First-principles data

[DFT-r2SCAN] HoBi2O4I (P4/mmm): enthalpy of formation = -2.1 eV/atom
[DFT-r2SCAN] Ru2AlSb (Fm-3m): enthalpy of formation = -0.4 eV/atom
[r2SCAN+rVV10] AcCuBi2 (P4/nmm): enthalpy of formation = -0.6 eV/atom
[r2SCAN+rVV10] BaSb3 (C2/m): enthalpy of formation = -0.7 eV/atom
[DFT-r2SCAN] Cs2Cd6As5 (R-3m): enthalpy of formation = -0.3 eV/atom
[DFT-r2SCAN] perovskite praseodymium cobaltate (Pnma), nonmagnetic calculation: enthalpy of formation = -2.5 eV/atom
[r2SCAN+rVV10] Pb2HgO2Cl2 (C2/m): enthalpy of formation = -1.2 eV/atom
[DFT-r2SCAN] Nb4W (Fmmm): enthalpy of formation = 0.0 eV/atom